DFT results

LaYAl2 (#38) by DFT-r2SCAN → real relative permittivity (n² − k²) at 633 nm 1.7, imaginary part of the relative permittivity at 633 nm 16
Sr2AgSi (#11) by DFT-r2SCAN → real relative permittivity (n² − k²) at 633 nm -2.7, imaginary part of the relative permittivity at 633 nm 13
Ti10Si3Sb3 (P-62m) by DFT-r2SCAN → real relative permittivity (n² − k²) at 633 nm 1.2, imaginary part of the relative permittivity at 633 nm 22
silver gallium selenide (AgGaSe2) (#31) by r²SCAN+rVV10 → real relative permittivity (n² − k²) at 633 nm 10, imaginary part of the relative permittivity at 633 nm 4.4
La2Zn2InGa (#156) by DFT-r2SCAN → real relative permittivity (n² − k²) at 633 nm 0.52, imaginary part of the relative permittivity at 633 nm 21
Ta2V2Mo3 (C2/m) by DFT-r2SCAN → real relative permittivity (n² − k²) at 633 nm -2.2, imaginary part of the relative permittivity at 633 nm 26
CaTa2Rh3 (#123) by DFT-r2SCAN → real relative permittivity (n² − k²) at 633 nm 5.2, imaginary part of the relative permittivity at 633 nm 16
V4O9 (#62) by r²SCAN+U → real relative permittivity (n² − k²) at 633 nm 4.9, imaginary part of the relative permittivity at 633 nm 1.8